| crystal | method | remark | Eth (thermochemical, 0 K) [eV] |
|---|---|---|---|
| dissociative ionization of gas-phase PtCl4 by electron impact to give PtCl3⁺ + Cl + 2e⁻ | ωB97M-V//ωB97X-D3(BJ) | not checked against measurements | 11.71 |